Calculated properties

DD-PBE0 on HSE06 geometries predicts that a carbon dopant on an oxygen site (C<sub>O</sub>) in orthorhombic HfO<sub>2</sub> (Pca2<sub>1</sub>) (charge +3, spin 1/2, on the O site with 4 Hf at a mean 2.18 Å, about C1 symmetry, nucleus: Hf with 7 O at 2.03 to 2.28 Å, 4.77 Å from the atom with the most spin) (remark: the electron may be partly the host's own; the isotropic part lacks core polarization) has a Hf-177 isotropic HFCC of 12.3 MHz and a ¹⁷⁷Hf anisotropic hyperfine parameter b (A∥ = a + 2b) of 0.67 MHz.